Simulation summary

At the r2SCAN meta-GGA level, a (111) slab of ruthenium monosilicide (RuSi) (#221) (topmost Ru atom on the Ru-terminated side of a relaxed 16.8 Å thick (1×1) slab, other side Si-terminated, cleaved between planes 0.84 Å apart) shows a vertical shift from the bulk lattice site (positive towards the vacuum) of -0.19 Å, an in-plane shift Δr∥ from the bulk lattice site of 0.00 Å, a QTAIM atomic charge of -0.72 e and a closest Ru-Si contact of 2.32 Å.
According to rev-vdW-DF2//r2SCAN+rVV10, the reaction Ni(NH3)* + NH3(g) → Ni(NH3)2* at a top Ni atom (originally bonded to 5 Cl) on NiCl2(10-14) (1.44 nm² cell) (remark: not checked against measurements) has a reaction energy of the ligand's uptake of -0.66 eV.
According to PBEsol ΔSCF on r2SCAN+rVV10 geometries, a C atom (in C2H7Si; bonded to 3 H and Si; one of 2 alike) of reacted SiHMe3 (split into C2H7Si (on Al and O) and CH3 (on Al)) on clean α-Al2O3(0001) surface (at a coverage of 0.73/nm²) (remark: its lab check passed, but had no case like this; other products may be lower) has a BE(C 1s) relative to E_vac of the surface prior to adsorption (single-line experimental calibration) of 289.37 eV.
According to RPBE//rev-vdW-DF2, the reaction CCHCH2CHCCHCH2CO* → CCHCH2CHCCCH2CO* + H* on Ir(111) (remark: not checked against measurements) has a reaction energy for separately adsorbed reactants and products of -0.19 eV.
At the r2SCAN+rVV10 level, the reaction H* + H* → H2(g) (recombinative desorption) with one atom from each of two neighbouring top atoms that aren't dimerised (SiH-H and SiH-H) on H-covered Si(001)-2×1, strained by +3.0% in its plane (2.51 nm² cell) shows a R(H-H) in the transition-state geometry, new bond of 0.77 Å, a R(Si-H) in the transition-state geometry, shorter of the two bonds broken of 2.50 Å, a transition-state interatomic distance of the Si–H bond broken in the reaction, larger of two values of 2.50 Å and a lower bound on the imaginary vibrational wavenumber of the transition state of 433 cm^-1.
At the RPBE//rev-vdW-DF2 level, splitting of chemisorbed CH2NH into adsorbed CH2N and a hydrogen adatom on Si-terminated MoSi2(112) with the tetragonal structure (remark: not checked against measurements) shows a reaction energy for separately adsorbed reactants and products of -0.09 eV.
According to optB88-vdW on rev-vdW-DF2 geometries, an ordered monolayer of the alkyne C10H18 (R-C≡CH → RCC* + ½ H2, R = octyl) on bare Au(111) surface (molecules packed at 4.58 per nm², 1 to a cell) (remark: not checked against measurements; noisy by about 0.05 eV; without the herringbone reconstruction) has a substrate workfunction (WF) before SAM deposition of 5.46 eV.
At the ωB97M-V//ωB97X-D3(BJ) level, the gas-phase dissociation SiH(vinyl)⁺ → Si(vinyl)⁺ + H (remark: not checked against measurements) shows a 0 K dissociation energy of 1.58 eV.
At the r2SCAN+rVV10//rev-vdW-DF2 level, the reaction Al(CH3)3F* + MoF4* → Al(CH3)2F* + Mo(CH3)F4* on Mo(110) (remark: the same calculation in rev-vdW-DF2 missed its lab check) shows a transition-state energy relative to the separately adsorbed reactants of 0.97 eV.
According to harmonic transition-state theory on rev-vdW-DF2, adsorbed RuH2 + adsorbed H → adsorbed RuH + adsorbed H2 on Al-terminated RuAl(100) (remark: this method missed its lab check on barriers; a stray imaginary mode, so a lower structure may lie near; a lower minimum lies just before the saddle; no saddle was found on the path) has a log10 of the forward reaction rate per site in s⁻¹ at unit coverages and 200 °C of 4.6, a log10 of the forward reaction rate per site in s⁻¹ at unit coverages and 300 °C of 6.9 and a log10 of the forward reaction rate per site in s⁻¹ at unit coverages and 400 °C of 8.5.
At the HSE06 on r2SCAN geometries level, an O atom (bonded to 1 In, 1 Ga and 2 Zn; 2.64 Å from the defect) at an O vacancy holding one H (charge -1; as H on metal; the missing O was bonded to 2 In and 1 Zn; nearest metals Zn at 1.4 Å, Ga at 1.5 Å, In at 2.4 Å, Zn at 2.9 Å and Zn at 3.5 Å) in amorphous InGaZnO4 (cooled at 3 K/ps) (remark: such values missed their lab check; a learned potential made the glass; metals trap two of the electrons, and in HSE06 such forms are almost never as stable as charge +1) shows a ¹⁷O QCC (C_Q) of 2.52 MHz.
According to r2SCAN+rVV10, a (001)-oriented ferroelectric BaTiO3 film (P4mm) sandwiched between short-circuited TiN(001) electrodes (17 cation planes thick, ending in BaO, rock-salt TiN strained to fit the film, abrupt single-domain model) (remark: the same calculation in HSE06 missed its lab check; the electrode is strained by up to 6.1%; carriers spilled into the film in r2SCAN+rVV10, so barriers and fields reflect a pinned band edge, not the interface) has an n-type SBH (polarization away from the interface) of -0.46 eV, an electron injection barrier at the electrode to which the polarization points of 0.00 eV, a hole injection barrier at the electrode from which the polarization points away of 2.70 eV and a Schottky barrier for holes ΦBp (P toward the contact) of 2.23 eV.